First-principles data

Calculations on an O atom (bonded to 2 In and 2 Zn; 3.17 Å from the defect) at an O vacancy holding two H (charge 0; as two H on metals; the missing O was bonded to 3 In and 1 Zn; nearest metals Zn at 1.9 Å, In at 2.2 Å, In at 2.2 Å, In at 2.3 Å and Zn at 3.0 Å) in am-InGaZnO4 with LAK on r2SCAN geometries (remark: such values missed their lab check; a learned potential made the glass) yield a C_Q(¹⁷O) of -2.56 MHz.